Computed values

Calculations on Ti2NSb [No. 160] with HSE yield a calculated band gap of 0.0 eV.